Simulation summary

r2SCAN+rVV10 predicts that Al2GeTe2 (P3m1) has a shear modulus of 18 GPa and a Young's modulus of 46 GPa. r2SCAN+rVV10 predicts that Te3Zr2 (R-3) has a net moment of 0.00 μB/atom. r²SCAN gives B3CCo4W4 (Pm) a bulk modulus of 363 GPa. r²SCAN gives AlCZr3 (Pm-3m) an energy of formation of -0.60 eV/atom. the study of adsorption in BEEF-vdW (on RPBE's structures) predicts that the (112) surface of ScAu2In (Cmcm) (slab: large) has a spread of the adsorption energy of H over BEEF-vdW's ensemble of 0.06 eV, a spread of the adsorption energy of S over BEEF-vdW's ensemble of 0.14 eV and a spread of the adsorption energy of H less that of S over BEEF-vdW's ensemble of 0.15 eV. HSE06 gives BiCuI4 (P4_122) a calculated band gap of 2.31 eV. r2SCANh gives Ba24BrF23N8 (P1) an energy of formation of -2.84 eV/atom. r²SCAN gives a (201)-oriented surface of C2NTa5Ti (Cm) a surface energy of 2.52 J/m2. r²SCAN gives BBa2CsO9Ta2 (P-42_1m) a mean surface energy of the equilibrium shape of 0.49 J/m², a share of the equilibrium shape on its main form of face of 59 %, a flatness of the equilibrium shape of 2.76, an elongation of the equilibrium shape of 1, a sphericity of the equilibrium shape of 0.75 and a formation energy of a 5 nm particle of -2.947 eV per atom. r²SCAN gives Y2Zr4C3N3 (P3m1) a volume of 13.4 Å³/atom. r²SCAN predicts that Sc2Hf2GeSe8 (C2/m) has a calculated least direct gap of 1.08 eV. r²SCAN gives Bi18Cs2N18Zr27 (P3m1) a bulk modulus of 39 GPa. r2SCAN+rVV10 gives a (0001)-oriented surface of K3Sc4Te8 (R-3m) (a different cut) a surface energy of 0.73 J/m2. HSEsol predicts that Mg26GeSe27 (F-43m) has a net moment of 0.00 μB/atom. r2SCAN+rVV10 gives Bi2O12PbSc2Sn (Cmm2) an energy of formation of -1.96 eV/atom. r2SCAN, against HSE06's band edges predicts that a N-on-O substitution in La4O7Se3Si2 (I4_1/amd) has a dopant acceptor level above the valence-band top of 0.59 eV and a defect's deepest level, from the nearer band edge of 0.59 eV.